## RuCo (space group R-3m)
MACE-MPA-0 (machine-learned potential) results
remark: not the ground state
E_f: 0.2 eV/atom

## MgZnSe2 (space group P3m1), +1% uniaxial strain along [1-100]
GGA-PBE results
average transverse strain: -0.311 %

## Na4BN2Cl (space group P4/mmm)
GGA-PBEsol results
mean atomic volume: 26 Å3/atom

## Rb2CsScF6 (space group I4/m)
GGA-PBEsol results
average electron effective mass: 0.51 m₀